First-principles data

| Compound | Space group | System | Theory | Remark | Result |
|---|---|---|---|---|---|
| CdZn4S4Te | R3m | - | PET-MAD-S 1.6 (machine-learned potential) | - | V/N 22.4 Å^3/atom |
| MgPb3Sn2Te6 | C2/m | - | r2SCAN+rVV10 | doubtful | CBM effective mass 0.20 m0 |
| AgCuF6 | R-3 | - | HISS | - | theoretical bandgap 3.48 eV |
| MgSe | Pmmn | - | SCAN+rVV10 | - | V/N 27.6 Å^3/atom |
| NiAlSb | F-43m | - | optPBE-vdW | without LO-TO splitting | top zone-centre optical mode 222 cm⁻¹ |
| SnSiGe4N8 | Pm | - | r2SCAN | doubtful: two programs disagree under PBEsol | ΔHf -0.21 eV per atom |
| Ga3SbN2 | Cmc2_1 | - | HSE06 | - | lowest zone-center optical phonon frequency (negative if imaginary) 87.39 cm⁻¹ |
| Lu2PbI2 | R-3m | -2.25% biaxial strain in the (0001) plane, other dimensions held | HISS | - | theoretical lowest direct band-gap energy E_dir 1.090 eV |
| hexagonal La2O3 | P-3m1 | +2% uniaxial strain along [1-100] | r2SCAN | - | strain energy per atom 1.650 meV/atom; tension-positive uniaxial stress 1.648 GPa |
| Sc4CS3 | I4/mmm | - | HSE06 | - | electronic DOS in a window of about ±0.2 eV centered on the Fermi energy 0.276 states/eV per atom |
| LaMn2Ga2 | I4/mmm | - | r2SCAN | not the ground state | V/N 20.6 Å^3/atom |
| Zn2HgTe3 | I2_12_12_1 | - | Stillinger-Weber (force field) | without LO-TO splitting | top zone-centre optical mode 244 cm⁻¹ |
| ScTiN | P-6m2 | - | r2SCAN | without LO-TO splitting | top zone-centre optical mode 610 cm⁻¹ |
| Y2Ag2Sn | P2/m | - | SevenNet-0 (machine-learned potential) | doubtful: it relaxed to a cell whose proportions differ from the given one's by over 8% | V/N 23.9 Å^3/atom |
| W2IrCu | I4/mmm | - | r2SCAN | - | electronic DOS in a window of about ±0.2 eV centered on the Fermi energy 1.021 states/eV per atom; Fermi-surface average of vF 3.300 10⁵ m/s |
| Sr4Zn2SbAsBi2 | Cm | - | AM05 | - | theoretical bandgap 0.19 eV |
| PbTe3 | P4/mmm | at the lattice parameters of SnTe3 | MS-PBEl | doubtful: the k-mesh, or the interpolation on it, may be too coarse | electronic DOS in a window of about ±0.2 eV centered on the Fermi energy 0.412 states/eV per atom; Fermi-surface average of vF 11.17 10⁵ m/s |
| Rb3K3TeS2Se3 | R3 | uniaxially strained by -1.5% along [1-100] | r2SCAN | - | strain energy per atom 0.566 meV/atom; tension-positive uniaxial stress -0.319 GPa |
| InGa2BP4 | R3m | - | r2SCAN | - | lowest zone-center optical phonon frequency (negative if imaginary) 53.97 cm⁻¹ |
| BaB2GeO6 | R-3 | +0.75% uniaxial strain along [0001] | r2SCAN | - | theoretical bandgap 5.00 eV |
| In3AlP3As | Amm2 | +2.4% biaxial strain in the (010) plane, other dimensions held | PBEsol | - | strain energy per atom 13.66 meV/atom; mean in-plane stress (negative in compression) 3.509 GPa |
| Mg4SSe2Te | C2/m | - | PBEsol | doubtful | CBM effective mass 0.28 m0 |
| Zn2SiGePAs3 | P1 | - | PBEsol | doubtful | static relative permittivity 15.4 |
| Mn2W | C2/m | - | PBEsol | - | total magnetic moment per atom 0.75 Bohr magnetons per atom |
| TiZr2Se3S3 | P1 | - | MACE-MPA-0+D3(BJ) (machine-learned potential) | - | lowest zone-center optical phonon frequency (negative if imaginary) 56.84 cm⁻¹ |
| Nb2WSi6 | C222 | - | OFR2 | doubtful: it includes the strain energy of another functional's geometry | ΔHf -0.43 eV per atom |
| Sn2GeS3Se3 | P3m1 | - | HSE06+D3(BJ) | - | theoretical bandgap 0.92 eV |
| Rb2AlF6 | P-3m1 | - | BEEF-vdW | - | V/N 17.3 Å^3/atom |
| AlVO4 | Cmcm | - | PBEsol+U | - | theoretical bandgap 3.37 eV |
| NaInS | Cmcm | - | r2SCAN | - | lowest zone-center optical phonon frequency (negative if imaginary) 52.15 cm⁻¹ |
| Pb7HgTe8 | Pmmm | - | GFN1-xTB (tight binding) | - | V/N 29.8 Å^3/atom |
| TiMoGe | Pmm2 | at the lattice parameters of TiNbGe | r2SCAN | - | mean nearest-neighbour distance 2.651 angstrom; first-shell ⟨d⟩ at the Mo site 2.674 angstrom |